{"formula": "Rb₂CuBr₇", "sg": "No. 139", "xc": "HSE06", "calculated minimum direct band gap [eV]": 1.10, "calculated band gap with SOC [eV]": 1.08}
{"formula": "LaMnAl₁₁O₁₉", "sg": "No. 186", "xc": "HSE06", "calculated minimum direct band gap [eV]": 5.12}